First-principles data

According to r2SCAN+rVV10, single Hf atom on unsupported graphene with a six-carbon pore, one hexagon in size, whose 6 pore-edge atoms are substituted by N (adatom at its binding site) (remark: the spin state depends on the k-mesh) has a Hirshfeld atomic spin moment, Hf of 1.18 μB and a total spin moment M<sub>tot</sub> of 1.96 μB.